Task: estimate the HSE06 result for tetragonal Pr2Ti2O5S2 (I4/mmm).
Answer: total magnetic moment per atom 0.4 μB/atom

Task: estimate the optB88-vdW result for cubic Cu5O8 (F-43m).
Answer: total magnetic moment per atom 0.4 μB/atom

Q: What does PBEsol give for AuFeIBr3 (P1)?
A: The total magnetic moment per atom is 0.0 μB/atom.

Q: What does r2SCAN+rVV10 give for trigonal SnVMoS6 (P3m1) (at 3 GPa)?
A: The total magnetic moment per atom is 0.1 μB/atom.

Task: estimate the r2SCAN result for Rh2CoNiAl4 (R-3m) (on the lattice of Rh2CoPtAl4).
Answer: total magnetic moment per atom 0.2 μB/atom

Task: estimate the PBEsol result for tetragonal MnPb2 (I4/mcm) (on the lattice of MnSn2).
Answer: total magnetic moment per atom 0.7 μB/atom

Q: What does r2SCAN give for orthorhombic Hf2TiCrN4 (Pmm2) (-1.6% biaxial strain in the (100) plane)?
A: The total magnetic moment per atom is 0.3 μB/atom.

Task: estimate the r2SCAN result for tetragonal UPt2P2 (P4/nmm).
Answer: total magnetic moment per atom 0.5 μB/atom

Q: What does TM give for tetragonal ScNbMnFe (P4/nmm)?
A: The total magnetic moment per atom is 0.0 μB/atom.

Q: What does r2SCAN give for HTT La2NiO4 (+2% biaxial strain in the (001) plane, other dimensions held)?
A: The total magnetic moment per atom is 0.3 μB/atom.

Task: estimate the r2SCAN result for AlB2-type chromium diboride (P6/mmm) (-1.5% biaxial strain in the (0001) plane).
Answer: total magnetic moment per atom 0.7 μB/atom

Q: What does rev-vdW-DF2 give for Cu2VCl6 (R3)?
A: The total magnetic moment per atom is 0.1 μB/atom.

Q: What does r2SCAN give for tetragonal Mo3Mn2 (P4/mmm) (remark: doubtful)?
A: The total magnetic moment per atom is 0.6 μB/atom.

Task: estimate the PBEsol+SOC result for trigonal BaFeRhO6 (P312) (at 1.5 GPa) (remark: doubtful).
Answer: total magnetic moment per atom 0.1 μB/atom

Task: estimate the vdW-DF-C09 result for orthorhombic Ni3PtAg5 (Imm2) (spins alternating (100) planes) (remark: doubtful: a label or description may not fit the structure that was computed).
Answer: total magnetic moment per atom 0.0 μB/atom

Task: estimate the LDA result for rhombohedral MnCr2SiSe6 (R3) (+1% biaxial strain in the (0001) plane).
Answer: total magnetic moment per atom 1.1 μB/atom

Task: estimate the HSE06+D3(BJ) result for monoclinic HfZrVS6 (Cm) (spins alternating (110) planes).
Answer: total magnetic moment per atom 0.0 μB/atom

Task: estimate the LDA result for trigonal TiReS4 (P-3m1) (at 3 GPa).
Answer: total magnetic moment per atom 0.0 μB/atom

Task: estimate the PBEsol result for orthorhombic FePd6Ni2 (Fmmm).
Answer: total magnetic moment per atom 0.7 μB/atom

Task: estimate the r2SCAN result for orthorhombic Mg4Co (Ibam).
Answer: total magnetic moment per atom 0.3 μB/atom

Task: estimate the PBEsol result for cubic VPt7 (Fm-3m) (at 8 GPa) (remark: doubtful).
Answer: total magnetic moment per atom 0.1 μB/atom

Task: estimate the HSE06 result for tetragonal TaMnPd6 (P4/mmm) (at 5 GPa).
Answer: total magnetic moment per atom 0.6 μB/atom

Task: estimate the HSE06 result for tetragonal IrCoAl2 (P4/mmm) (+2% biaxial strain in the (001) plane).
Answer: total magnetic moment per atom 0.1 μB/atom

Task: estimate the rMS-RPBEl result for L12 TmIn3.
Answer: total magnetic moment per atom 0.4 μB/atom